tetragonal PtNi2PdGe2Si2 in I4mm, #107
functional: PBEsol
formation energy from the elements: -0.44 eV atom⁻¹

BaRuRhP2 in I-4m2
functional: PET-MAD-S 1.6 (machine-learned potential)
bulk modulus B_0: 86 GPa

ferroelectric LiNbO3 in R3c, #161, As dopant on a Li site (As_Li), site fraction 1/8
functional: BEEF-vdW
largest on-site spin moment: 0.454 μ_B

tetragonal Pt6CuNi3Al6 in I4mm, #107
functional: PET-OMat-S (machine-learned potential)
isotropic shear modulus μ (Hill approximation): 55.92 GPa
Young's modulus (Voigt–Reuss–Hill average): 149.8 GPa
highest zone-center phonon frequency of the computed cell: 417.1 cm⁻¹
ΔE_mix vs. P4mm Pt3Cu2Al3 and P4mm Pt3Ni2Al3: -14.79 meV per atom
isotropic Poisson ratio (VRH): 0.340
longitudinal wave speed c_L in a polycrystal: 4.468 km s⁻¹

tetragonal ordered Cd0.25Hg0.75Se in I-42m, #121, As dopant on a Se site (As_Se), site fraction 1/16
functional: LDA
remark: doubtful
net spin magnetic moment per cell: 0.477 μ_B
largest on-site spin moment: 0.146 μ_B

rhombohedral Nb3C2 in R-3c, #167, neutral native Nb interstitial (Nb_i), 40 atoms per supercell
functional: r2SCAN+SOC
N(E) within ~0.4 eV of E_F: 0.402 states/eV per atom

beta-Mn-type Mo3Al2C, Nb dopant on a Mo site (Nb_Mo), site fraction 1/12
functional: r2SCAN
remark: doubtful: the cells may differ in a second way, such as a distortion that only some of them made, so their differences needn't come from the stated change
N(E) within ~0.4 eV of E_F: 0.579 states/eV per atom

hexagonal Sc4GaC2Bi in P-6m2, #187, (11-20) slab, d_slab = 8.4 Å
functional: BEEF-vdW
remark: doubtful: it includes the strain energy of another functional's geometry
surface energy γ: 1.31 J m-2

rhombohedral La3Y3ScSe8 in R-3m, #166, neutral Se vacancy (V_Se) (5-fold site), 30-atom supercell, referenced to the pure elements
functional: PBEsol
defect formation energy: 4.36 eV

monoclinic Hg4BiS2Cl5 in P2_1, #4
functional: PBEsol
formation energy from the elements: -0.61 eV atom⁻¹

orthorhombic Ti4Fe2Ir4Pd2Zn3Ga in Fmm2, #42
functional: HISS
N(E) within ~0.4 eV of E_F: 0.181 states/eV per atom

orthorhombic SrAuAg in Pnma, #62, (110) slab, d_slab = 7.9 Å
functional: r2SCAN+SOC
remark: doubtful: it includes the strain energy of another functional's geometry
surface energy γ: 0.86 J m-2

monoclinic RbSb2 in C2/m, #12, (110) slab, d_slab = 8.0 Å
functional: HISS
calculated E_gap: 1.07 eV

monoclinic Sr4Ta2PN5 in C2/c, #15, long dopant–dopant distance
functional: optB88-vdW
remark: doubtful: it includes the strain energy of another functional's geometry
pair association energy (negative favors association): -0.482 eV

monoclinic ordered In0.4Ga0.6As0.6Sb0.4 in Cm, #8, neutral Ga-on-In antisite defect (Ga_In), 30-atom supercell, referenced to the pure elements
functional: rev-vdW-DF2
remark: doubtful: it includes the strain energy of another functional's geometry
defect formation energy: -0.30 eV

trigonal TaW3S3Se5 in P3m1, #156, neutral Ta-on-W antisite defect (Ta_W) (next to 6 Se), 36 atoms per supercell
functional: r2SCAN+D3(BJ)
N(E) within ~0.4 eV of E_F: 0.279 states/eV per atom

tetragonal Cs2MgCl4 in I4/mmm, #139, (100) slab, d_slab = 7.6 Å
functional: N12-SX
conduction band minimum below the vacuum level: 1.39 eV

tetragonal KRh2P2 in I4/mmm, #139, (101) slab, d_slab = 11.1 Å
functional: vdW-DF3-opt1
N(E) within ~0.2 eV of E_F: 0.484 states/eV per atom

monoclinic IrRhAl4 in C2/m, #12, (010) slab, d_slab = 3.6 Å
functional: vdW-DF3-opt2
electron work function: 4.05 eV

Hf5C3Sn2 in C2/m, P substituting for C (site 2 of 2), 1 in 9
functional: r2SCAN
N(E) within ~0.4 eV of E_F: 0.300 states/eV per atom

full-Heusler Co2MnGa, Mo dopant on a Mn site (Mo_Mn), site fraction 1/8
functional: PBEsol+DMFT
largest long-lived d-shell local moment in the paramagnetic state: 3.374 μ_B
largest equal-time local magnetic moment of any d shell: 3.569 μ_B

K2CdSiTe4, slab model of the (100) surface, around 13 Å in thickness, indices relative to the ordered structure's axes, outermost Te exchanged for Se
functional: TASK
conduction band minimum below the vacuum level: 2.87 eV

tetragonal SrTiPt2Al in I-4m2, #119, neutral Al-on-Ti antisite defect (Al_Ti), 25 atoms per supercell
functional: r2SCAN
N(E) within ~0.4 eV of E_F: 0.725 states/eV per atom

monoclinic MnFeS3 in P2_1/m, #11
functional: PBEsol
magnetization M: 0.66 μB per atom